DFT results

RPBE//rev-vdW-DF2 run on the reaction Ru(C2H5)Cp(CO)2* → Ru(CH3CH)Cp(CO)2* + H* on Ru(0001) precovered with 5.0 C2H5 per nm², 1.59 nm² cell (remark: the layer rearranges into a higher form than its reference, and a lower one may exist; the search may have missed a lower arrangement of the layer; the reactant is unbound in this method, so this means little) finished: forward activation barrier from the adsorbed reactant = 0.69 eV